an O vacancy with added N near the interface of Al2O3 on As-terminated In0.5Ga0.5As(001), 1.0 Å into the amorphous Al2O3 from interface 1, the upper As-terminated (001) face of In0.5Ga0.5As against Al2O3
functional: DFT-HSE06
remark: one site in one model; includes a wider rearrangement of the stack; not checked against measurements
passivation reaction energy Er (products minus reactants) using N₂ molecules as the reference, with the Fermi level halfway between the In₀.₅Ga₀.₅As band edges: -1.13 eV
ΔE_pass for NH₃ → 3/2 H₂ passivation (exothermic < 0), EF at midgap of In₀.₅Ga₀.₅As: -0.02 eV